Q: What does PBEsol, with HSE06's band energies give for AgMg2InTe4 (space group I-42m)?
A: The electron mobility weighted by the density-of-states effective mass to the power 3/2 is 49 cm²/(V s) and the electron mobility along the c axis of a tetragonal, trigonal or hexagonal crystal is 640 cm²/(V s).

Task: estimate the PBEsol, with HSE06's band energies result for Ag$_{2}$InAlSe$_{4}$ (space group No. 82).
Answer: electron mobility weighted by the density-of-states effective mass to the power 3/2 45 cm²/(V s) and electron mobility along the c axis of a tetragonal, trigonal or hexagonal crystal 850 cm²/(V s)

Q: What does PBEsol, with HSE06's band energies give for wurtzite zinc sulfide?
A: The electron mobility weighted by the density-of-states effective mass to the power 3/2 is 39 cm²/(V s) and the electron mobility along the c axis of a tetragonal, trigonal or hexagonal crystal is 460 cm²/(V s).

Task: estimate the PBEsol, with HSE06's band energies result for ordered Mg$_{0.2}$Cd$_{0.8}$S (space group No. 82).
Answer: electron mobility weighted by the density-of-states effective mass to the power 3/2 28 cm²/(V s) and μ$_{n}$ (∥ c) 320 cm²/(V s)

Q: What does PBEsol, with HSE06's band energies give for BaCdOTe (space group No. 186)?
A: The electron mobility weighted by the density-of-states effective mass to the power 3/2 is 21 cm²/(V s), the p-type weighted mobility μ$_{p}$(m$_{d}$*/m$_{0}$)^(3/2) is 22 cm²/(V s), the μ$_{p}$ in the basal plane of a uniaxial (tetragonal, trigonal or hexagonal) crystal is 59 cm²/(V s), the electron mobility along the c axis of a tetragonal, trigonal or hexagonal crystal is 140 cm²/(V s) and the ambipolar mobility is 66.1 cm²/(V s).

Task: estimate the PBEsol, with HSE06's band energies result for Mg$_{2}$CdZnS$_{4}$ (space group No. 121).
Answer: electron mobility weighted by the density-of-states effective mass to the power 3/2 30 cm²/(V s) and electron mobility along the c axis of a tetragonal, trigonal or hexagonal crystal 250 cm²/(V s)

Q: What does PBEsol, with HSE06's band energies give for NaCd$_{2}$InTe$_{4}$ (space group No. 121)?
A: The electron mobility weighted by the density-of-states effective mass to the power 3/2 is 34 cm²/(V s) and the electron mobility along the c axis of a tetragonal, trigonal or hexagonal crystal is 660 cm²/(V s).

Task: estimate the PBEsol, with HSE06's band energies result for CaAl$_{2}$P$_{2}$ (space group No. 194).
Answer: electron mobility weighted by the density-of-states effective mass to the power 3/2 240 cm²/(V s), p-type weighted mobility μ$_{p}$(m$_{d}$*/m$_{0}$)^(3/2) 81 cm²/(V s), μ$_{p}$ in the basal plane of a uniaxial (tetragonal, trigonal or hexagonal) crystal 200 cm²/(V s), electron mobility along the c axis of a tetragonal, trigonal or hexagonal crystal 28 cm²/(V s) and ambipolar mobility 213.5 cm²/(V s)

Task: estimate the PBEsol, with HSE06's band energies result for GaGeO3 (space group P-31m).
Answer: electron mobility weighted by the density-of-states effective mass to the power 3/2 39 cm²/(V s) and μ$_{n}$ (∥ c) 240 cm²/(V s)

Q: What does PBEsol, with HSE06's band energies give for BaZrN$_{2}$ (space group No. 129)?
A: The electron mobility weighted by the density-of-states effective mass to the power 3/2 is 85 cm²/(V s) and the electron mobility along the c axis of a tetragonal, trigonal or hexagonal crystal is 0.0 cm²/(V s).

Task: estimate the PBEsol, with HSE06's band energies result for AgZn$_{2}$BO$_{4}$ (space group No. 121).
Answer: electron mobility weighted by the density-of-states effective mass to the power 3/2 32 cm²/(V s) and electron mobility along the c axis of a tetragonal, trigonal or hexagonal crystal 150 cm²/(V s)

Q: What does PBEsol, with HSE06's band energies give for ZnAl$_{2}$GeN$_{4}$ (space group No. 121)?
A: The electron mobility weighted by the density-of-states effective mass to the power 3/2 is 150 cm²/(V s), the p-type weighted mobility μ$_{p}$(m$_{d}$*/m$_{0}$)^(3/2) is 280 cm²/(V s), the μ$_{p}$ in the basal plane of a uniaxial (tetragonal, trigonal or hexagonal) crystal is 56 cm²/(V s), the electron mobility along the c axis of a tetragonal, trigonal or hexagonal crystal is 780 cm²/(V s) and the ambipolar mobility is 98.4 cm²/(V s).

Task: estimate the PBEsol, with HSE06's band energies result for Cs2HgGeTe4 (space group I-42m).
Answer: electron mobility weighted by the density-of-states effective mass to the power 3/2 19 cm²/(V s) and electron mobility along the c axis of a tetragonal, trigonal or hexagonal crystal 92 cm²/(V s)

Q: What does PBEsol, with HSE06's band energies give for BaAgP (space group No. 194)?
A: The electron mobility weighted by the density-of-states effective mass to the power 3/2 is 110 cm²/(V s), the electron mobility along the c axis of a tetragonal, trigonal or hexagonal crystal is 46 cm²/(V s) and the valley factor for n-type carriers is 3.0.

Task: estimate the PBEsol, with HSE06's band energies result for ZrCuSiAs-type LaZnAsO.
Answer: electron mobility weighted by the density-of-states effective mass to the power 3/2 30 cm²/(V s) and electron mobility along the c axis of a tetragonal, trigonal or hexagonal crystal 67 cm²/(V s)

Task: estimate the PBEsol, with HSE06's band energies result for SrTiN$_{2}$ (space group No. 129).
Answer: electron mobility weighted by the density-of-states effective mass to the power 3/2 190 cm²/(V s), p-type weighted mobility μ$_{p}$(m$_{d}$*/m$_{0}$)^(3/2) 100 cm²/(V s), μ$_{p}$ in the basal plane of a uniaxial (tetragonal, trigonal or hexagonal) crystal 82 cm²/(V s), electron mobility along the c axis of a tetragonal, trigonal or hexagonal crystal 1 cm²/(V s) and ambipolar mobility 95 cm²/(V s)

Task: estimate the PBEsol, with HSE06's band energies result for MgCdZn$_{2}$S$_{4}$ (space group No. 121).
Answer: electron mobility weighted by the density-of-states effective mass to the power 3/2 33 cm²/(V s) and electron mobility along the c axis of a tetragonal, trigonal or hexagonal crystal 320 cm²/(V s)

Task: estimate the PBEsol, with HSE06's band energies result for ordered Mg$_{0.5}$Cd$_{0.5}$Se (space group No. 115).
Answer: electron mobility weighted by the density-of-states effective mass to the power 3/2 26 cm²/(V s) and electron mobility along the c axis of a tetragonal, trigonal or hexagonal crystal 360 cm²/(V s)

Task: estimate the PBEsol, with HSE06's band energies result for 1T-PtS2 (space group P-3m1).
Answer: electron mobility weighted by the density-of-states effective mass to the power 3/2 640 cm²/(V s) and electron mobility along the c axis of a tetragonal, trigonal or hexagonal crystal 320 cm²/(V s)

Q: What does PBEsol, with HSE06's band energies give for WS$_{2}$ (tungsten disulfide) (space group No. 160)?
A: The electron mobility weighted by the density-of-states effective mass to the power 3/2 is 1400 cm²/(V s), the p-type weighted mobility μ$_{p}$(m$_{d}$*/m$_{0}$)^(3/2) is 320 cm²/(V s), the μ$_{p}$ in the basal plane of a uniaxial (tetragonal, trigonal or hexagonal) crystal is 1000 cm²/(V s), the electron mobility along the c axis of a tetragonal, trigonal or hexagonal crystal is 1600 cm²/(V s) and the ambipolar mobility is 1026 cm²/(V s).

Q: What does PBEsol, with HSE06's band energies give for Si$_{2}$BP (space group No. 122)?
A: The electron mobility weighted by the density-of-states effective mass to the power 3/2 is 470 cm²/(V s) and the electron mobility along the c axis of a tetragonal, trigonal or hexagonal crystal is 160 cm²/(V s).

Task: estimate the PBEsol, with HSE06's band energies result for MgMoN$_{2}$ (space group No. 194).
Answer: electron mobility weighted by the density-of-states effective mass to the power 3/2 770 cm²/(V s) and electron mobility along the c axis of a tetragonal, trigonal or hexagonal crystal 0.0 cm²/(V s)

Task: estimate the PBEsol, with HSE06's band energies result for KMgP (space group No. 129).
Answer: electron mobility weighted by the density-of-states effective mass to the power 3/2 22 cm²/(V s), p-type weighted mobility μ$_{p}$(m$_{d}$*/m$_{0}$)^(3/2) 36 cm²/(V s), μ$_{p}$ in the basal plane of a uniaxial (tetragonal, trigonal or hexagonal) crystal 17 cm²/(V s), electron mobility along the c axis of a tetragonal, trigonal or hexagonal crystal 170 cm²/(V s) and ambipolar mobility 22.7 cm²/(V s)

Task: estimate the PBEsol, with HSE06's band energies result for Cd3BeS4 (space group I-42m).
Answer: electron mobility weighted by the density-of-states effective mass to the power 3/2 32 cm²/(V s), p-type weighted mobility μ$_{p}$(m$_{d}$*/m$_{0}$)^(3/2) 36 cm²/(V s), μ$_{p}$ in the basal plane of a uniaxial (tetragonal, trigonal or hexagonal) crystal 36 cm²/(V s), electron mobility along the c axis of a tetragonal, trigonal or hexagonal crystal 300 cm²/(V s) and ambipolar mobility 65 cm²/(V s)

Task: estimate the PBEsol, with HSE06's band energies result for chalcopyrite magnesium germanium arsenide.
Answer: electron mobility weighted by the density-of-states effective mass to the power 3/2 130 cm²/(V s), p-type weighted mobility μ$_{p}$(m$_{d}$*/m$_{0}$)^(3/2) 110 cm²/(V s), μ$_{p}$ in the basal plane of a uniaxial (tetragonal, trigonal or hexagonal) crystal 390 cm²/(V s), electron mobility along the c axis of a tetragonal, trigonal or hexagonal crystal 4100 cm²/(V s) and ambipolar mobility 973 cm²/(V s)

Task: estimate the PBEsol, with HSE06's band energies result for chalcopyrite MgSnAs2 (space group I-42d).
Answer: electron mobility weighted by the density-of-states effective mass to the power 3/2 120 cm²/(V s) and μ$_{n}$ (∥ c) 4000 cm²/(V s)

Q: What does PBEsol, with HSE06's band energies give for LaCdSbO (space group No. 129)?
A: The electron mobility weighted by the density-of-states effective mass to the power 3/2 is 83 cm²/(V s) and the electron mobility along the c axis of a tetragonal, trigonal or hexagonal crystal is 41 cm²/(V s).